DFT results

DFT-HSE06 run on SiO2 on Si0.75Ge0.25(001) strained to Si, Si atom (bonded to 4 O at 1.59 to 1.61 Å; 6.1 Å into the amorphous SiO2 from the interface) in a stack (remark: one small model of the interface; the alloy is an ordered stand-in) finished: IAO atomic charge of silicon in the electronic ground state = 1.86 e
DFT-HSE06 run on HfO2/SiO2 on Si(001), Si atom (bonded to 3 Si at 2.32 to 2.34 Å and 1 As at 2.38 Å; bonded to the added As; 2.0 Å into the Si from the Si/SiO2 interface at the channel's upper face) at a Si dangling bond (backed by two Si and one O) with As in place of the Si (charge 0; 0.5 Å into the Si from the Si/SiO2 interface at the channel's upper face) in a stack (remark: one small model of the interface) finished: IAO atomic charge of silicon in the electronic ground state = -0.06 e
DFT-HSE06 run on Si(001)–SiO₂ interface model 3, Si atom (bonded to 3 O at 1.64 Å and 1 Si at 2.43 Å; 1.4 Å into the amorphous SiO2 from the interface) in a stack (remark: one small model of the interface) finished: IAO atomic charge of silicon in the electronic ground state = 1.49 e
DFT-HSE06 run on SiO₂ (nitrided) on SiC (4H polytype, polar planes), Si atom (bonded to 3 O at 1.61 to 1.64 Å and 1 Si at 2.57 Å; 1.3 Å from the defect's centre; 4.9 Å into the amorphous SiO2 from the interface at the Si face (0001) of 4H-SiC) at an O vacancy (charge 0; 4.6 Å into the amorphous SiO2 from the interface at the Si face (0001) of 4H-SiC) in a stack (remark: one small model of the interface) finished: IAO atomic charge of silicon in the electronic ground state = 1.43 e